DFT results

| crystal | symmetry | case | method | remark | result |
|---|---|---|---|---|---|
| Au3CuAg2 | C2/m | +3% uniaxial strain along [010] | GGA-PBEsol | - | mean density of states in a window of roughly ±0.2 eV centred on E_F 0.265 states/eV per atom; elastic strain energy 2.136 meV atom⁻¹; uniaxial stress (+ tensile, − compressive) 1.377 GPa |
| Sb2B3P4As | R3m | - | GGA-PBEsol | - | mean density of states in a window of roughly ±0.2 eV centred on E_F 0.260 states/eV per atom |
| CuAlTe2 | R3m | +1.5% strain applied along the [1-100] axis | r2SCAN meta-GGA | - | mean density of states in a window of roughly ±0.2 eV centred on E_F 0.056 states/eV per atom; elastic strain energy 1.245 meV atom⁻¹; uniaxial stress (+ tensile, − compressive) 0.970 GPa |
| CdTaN2 | I41/amd | - | TM | - | mean density of states in a window of roughly ±0.2 eV centred on E_F 0.469 states/eV per atom |
| HfCu2Zn | P4/mmm | using the HfIr2Zn cell parameters | HSE06 hybrid DFT | - | mean density of states in a window of roughly ±0.2 eV centred on E_F 0.723 states/eV per atom |
| AuGeAs2 | C2/m | +0.75% biaxial strain in the (010) plane | MVS | - | mean density of states in a window of roughly ±0.2 eV centred on E_F 0.301 states/eV per atom; average band velocity magnitude at E_F 9.321 10⁵ m/s |
| YSc3Zn4 | P4/mmm | - | r2SCAN+rVV10 | - | mean density of states in a window of roughly ±0.2 eV centred on E_F 0.827 states/eV per atom |
| SrRh2B2N | I4/mmm | at a pressure of 10 GPa | LAK | - | mean density of states in a window of roughly ±0.2 eV centred on E_F 0.217 states/eV per atom |
| Sc3Ag2Zn3 | P-62m | - | GGA-PBEsol | - | mean density of states in a window of roughly ±0.2 eV centred on E_F 0.867 states/eV per atom |
| AlGeSb | R-3m | on the lattice of GaGeSb | SG4 | - | mean density of states in a window of roughly ±0.2 eV centred on E_F 0.112 states/eV per atom |
| Hf2TiTe6 | P-3m1 | +2% biaxial strain in (0001), no Poisson relaxation | HSE12s+SOC | - | mean density of states in a window of roughly ±0.2 eV centred on E_F 0.195 states/eV per atom |
| Ba2SrRuO6 | I4/m | -1.5% biaxial strain in (001), no Poisson relaxation | r2SCAN meta-GGA | not the ground state | mean density of states in a window of roughly ±0.2 eV centred on E_F 0.426 states/eV per atom; spin polarization around the Fermi energy 99.99 %; maximum site-projected spin moment 1.181 Bohr magnetons; elastic strain energy 5.378 meV atom⁻¹; average in-plane normal stress (+ tensile, − compressive) -3.997 GPa |
| Nb4TaC2N3 | P-6m2 | - | r2SCAN meta-GGA | - | mean density of states in a window of roughly ±0.2 eV centred on E_F 0.419 states/eV per atom |
| LaPd2GeSi | I4mm | on the lattice of LaCu2GeSi | vdW-DF3-opt2 | - | mean density of states in a window of roughly ±0.2 eV centred on E_F 0.551 states/eV per atom |
| YCuSi | P-62m | - | LDA (VWN) | - | mean density of states in a window of roughly ±0.2 eV centred on E_F 0.160 states/eV per atom |
| Y3CuIn2Al3 | P-62m | - | MS0 | - | mean density of states in a window of roughly ±0.2 eV centred on E_F 0.446 states/eV per atom |
| Hf3ZrCN3 | Pm-3m | - | r2SCAN+SOC | - | mean density of states in a window of roughly ±0.2 eV centred on E_F 0.270 states/eV per atom |
| HfTaCoNi | Amm2 | - | DFT-LDA | - | mean density of states in a window of roughly ±0.2 eV centred on E_F 0.507 states/eV per atom; average band velocity magnitude at E_F 3.181 10⁵ m/s |
| LaIr2B2N | I4/mmm | -0.8% strain applied along the [001] axis | r2SCAN+rVV10+SOC | - | mean density of states in a window of roughly ±0.2 eV centred on E_F 0.175 states/eV per atom; elastic strain energy 0.622 meV atom⁻¹; uniaxial stress (+ tensile, − compressive) -1.879 GPa |
| CuNb2Sb3 | P-4m2 | - | HSE06 hybrid DFT | - | mean density of states in a window of roughly ±0.2 eV centred on E_F 0.389 states/eV per atom |
| Co2Sn3 | P-3m1 | - | r2SCAN meta-GGA | - | mean density of states in a window of roughly ±0.2 eV centred on E_F 0.447 states/eV per atom |
| Ag2HgGeS2Te2 | Fmm2 | - | r2SCAN+SOC | - | mean density of states in a window of roughly ±0.2 eV centred on E_F 0.041 states/eV per atom |
| ZrVP | P-62m | - | PBEsol+SOC | - | mean density of states in a window of roughly ±0.2 eV centred on E_F 0.784 states/eV per atom; maximum site-projected spin moment 0.873 Bohr magnetons; magnitude of the largest atomic orbital magnetic moment 0.003 Bohr magnetons |
| Ge7Sn | Cm | - | GGA-PBEsol | - | mean density of states in a window of roughly ±0.2 eV centred on E_F 0.034 states/eV per atom |